Simulation summary

Pd4Co2FeMn in Pmm2, constrained to the MnFeCo2Ni4 lattice by PBEsol → average nearest-neighbor distance ⟨d_NN⟩ 2.409 Å, mean distance d_avg of the 12 nearest atoms from the Pd site 2.489 Å
Ga2Au2LuMg2 in R-3m, constrained to the Mg2ScAu2Ga2 lattice by r2SCAN → average nearest-neighbor distance ⟨d_NN⟩ 2.684 Å, mean distance d_avg of the 14 nearest atoms from the Lu site 3.046 Å
WMoZr6N12 in Cm, +1.5% uniaxial deformation along [010], cell otherwise fixed by r2SCAN → average nearest-neighbor distance ⟨d_NN⟩ 1.988 Å, minimum first-shell distance around Mo 1.834 Å, maximum first-shell bond length around molybdenum 1.885 Å
gamma-silicon nitride, +1.6% uniaxial deformation along [110], cell otherwise fixed by HSE06 → average nearest-neighbor distance ⟨d_NN⟩ 1.805 Å, minimum first-shell distance around N 1.771 Å, maximum first-shell bond length around nitrogen 1.886 Å
C4H5NO4Se in P-1, constrained to the C4H5NO4S lattice by rVV10 → average nearest-neighbor distance ⟨d_NN⟩ 1.254 Å, mean distance d_avg of the 2 nearest atoms from the Se site 1.631 Å
calcium stannate in R-3, strained +0.75% in shear between [0001] and [1-100] by HSE06 → average nearest-neighbor distance ⟨d_NN⟩ 2.099 Å, minimum first-shell distance around Ca 2.290 Å, maximum first-shell bond length around calcium 2.482 Å
Zr2PbBaO6 in Amm2, constrained to the BaPbTi2O6 lattice by r2SCAN → average nearest-neighbor distance ⟨d_NN⟩ 2.097 Å, mean distance d_avg of the 5 nearest atoms from the Zr site 1.997 Å
MnP-type ZrTe in Pnma, +1.5% shear strain between [010] and [001] by r2SCAN → average nearest-neighbor distance ⟨d_NN⟩ 2.885 Å, minimum first-shell distance around Zr 2.885 Å, maximum first-shell bond length around zirconium 3.271 Å
Ag2CdSiS2Se2 in C2, +1.6% biaxial strain in the (001) plane, other dimensions held by HSE06 → average nearest-neighbor distance ⟨d_NN⟩ 2.353 Å, minimum first-shell distance around Cd 2.615 Å, maximum first-shell bond length around cadmium 2.700 Å
Ni4MoHf5 in P4/mmm, constrained to the Hf5MoRu4 lattice by r2SCAN → average nearest-neighbor distance ⟨d_NN⟩ 2.795 Å, mean distance d_avg of the 8 nearest atoms from the Ni site 2.805 Å
Y5SeP4 in R-3m, on the lattice of Sc5SeP4 by r2SCAN → average nearest-neighbor distance ⟨d_NN⟩ 2.650 Å, mean distance d_avg of the 6 nearest atoms from the Y site 2.675 Å
Mo5CrTa6 in Immm, +3% biaxial strain in (010), no Poisson relaxation by r2SCAN → average nearest-neighbor distance ⟨d_NN⟩ 2.806 Å, minimum first-shell distance around Cr 2.801 Å, maximum first-shell bond length around chromium 2.811 Å
SrBa2I6 in P-62m, +1.6% uniaxial deformation along [11-20], cell otherwise fixed by HSE06 → average nearest-neighbor distance ⟨d_NN⟩ 3.546 Å, minimum first-shell distance around Ba 3.511 Å, maximum first-shell bond length around barium 3.811 Å
M'-yttrium tantalate, strained +3.6% in shear between [100] and [010] by HSE06 → average nearest-neighbor distance ⟨d_NN⟩ 1.970 Å, minimum first-shell distance around Ta 1.862 Å, maximum first-shell bond length around tantalum 2.229 Å
YScCTe in P63mc, on the lattice of YScCSe by r2SCAN → average nearest-neighbor distance ⟨d_NN⟩ 2.512 Å, mean distance d_avg of the 6 nearest atoms from the Te site 2.904 Å
KRbH2I4 in I422, +3% uniaxial deformation along [100], cell otherwise fixed by HSE06 → average nearest-neighbor distance ⟨d_NN⟩ 2.382 Å, minimum first-shell distance around K 3.764 Å, maximum first-shell bond length around potassium 3.899 Å
Ni5Co3Si4 in P3m1, constrained to the Co3Ni5Ge4 lattice by r2SCAN → average nearest-neighbor distance ⟨d_NN⟩ 2.359 Å, mean distance d_avg of the 11 nearest atoms from the Si site 2.504 Å
Zr2FeIr in P4/mmm, spins 120° spiral by PBEsol → average nearest-neighbor distance ⟨d_NN⟩ 2.784 Å
InMgF5 in Immm by PBEsol (remark: doubtful) → average nearest-neighbor distance ⟨d_NN⟩ 1.956 Å, mean distance d_avg of the 4 nearest atoms from the In site 2.102 Å
CsMg4SbAs2 in P4/mmm, +2% biaxial strain in the (100) plane, other dimensions held by HSE06 → average nearest-neighbor distance ⟨d_NN⟩ 2.866 Å, minimum first-shell distance around Mg 2.636 Å, maximum first-shell bond length around magnesium 3.255 Å
Mo2Ta in Fd-3m by r2SCAN → average nearest-neighbor distance ⟨d_NN⟩ 2.770 Å, a 7.408 Å, mean distance d_avg of the 6 nearest atoms from the Mo site 2.619 Å
Cu3AsS4 in P-43m, -2.4% biaxial strain in (001), no Poisson relaxation by r2SCAN → average nearest-neighbor distance ⟨d_NN⟩ 2.236 Å, minimum first-shell distance around As 2.257 Å, maximum first-shell bond length around arsenic 2.257 Å
PtCu6Al in P-6m2, on the lattice of PtCu6In by r2SCAN → average nearest-neighbor distance ⟨d_NN⟩ 2.624 Å, mean distance d_avg of the 12 nearest atoms from the Al site 2.650 Å
strontium zirconium selenide in Pnma, +1% uniaxial deformation along [001], cell otherwise fixed by r2SCAN → average nearest-neighbor distance ⟨d_NN⟩ 2.763 Å, minimum first-shell distance around Sr 3.199 Å, maximum first-shell bond length around strontium 3.509 Å
niobium diselenide in P63/mmc, +3% uniaxial deformation along [1-100], cell otherwise fixed by r2SCAN+D3(BJ) → average nearest-neighbor distance ⟨d_NN⟩ 2.603 Å, minimum first-shell distance around Nb 2.602 Å, maximum first-shell bond length around niobium 2.624 Å
Ge5Si4C3 in Pm, +1.8% shear strain between [001] and [010] by r2SCAN → average nearest-neighbor distance ⟨d_NN⟩ 1.990 Å, minimum first-shell distance around C 1.588 Å, maximum first-shell bond length around carbon 2.109 Å
TiYF6 in Fm-3m, (110) biaxial strain, ε = +0.5% by r2SCAN (remark: doubtful: the run may have ended in a false, metastable or unconverged electronic or spin state) → average nearest-neighbor distance ⟨d_NN⟩ 1.998 Å, minimum first-shell distance around F 1.970 Å, maximum first-shell bond length around fluorine 2.184 Å, perpendicular strain ε_⊥ along the (110) normal -0.464 %
NbPd6Cu in Amm2, +3% biaxial strain in the (010) plane, other dimensions held by r2SCAN → average nearest-neighbor distance ⟨d_NN⟩ 2.742 Å, minimum first-shell distance around Pd 2.704 Å, maximum first-shell bond length around palladium 3.018 Å
sodium tin trichloride in P1, constrained to the AgSnCl3 lattice by PBEsol → average nearest-neighbor distance ⟨d_NN⟩ 2.634 Å, mean distance d_avg of the 5 nearest atoms from the Na site 2.716 Å
Mo2Y2O7 in Fd-3m, +2% biaxial strain in (001), no Poisson relaxation by r2SCAN → average nearest-neighbor distance ⟨d_NN⟩ 2.102 Å, minimum first-shell distance around O 2.044 Å, maximum first-shell bond length around oxygen 2.254 Å
Hf3Al in Pm-3n, on the lattice of Nb3Al by r2SCAN → average nearest-neighbor distance ⟨d_NN⟩ 2.669 Å, mean distance d_avg of the 14 nearest atoms from the Hf site 3.012 Å
Ta2PtTe6 in C2/m, constrained to the PtV2Te6 lattice by r2SCAN+D3(BJ) → average nearest-neighbor distance ⟨d_NN⟩ 2.704 Å, mean distance d_avg of the 8 nearest atoms from the Ta site 2.847 Å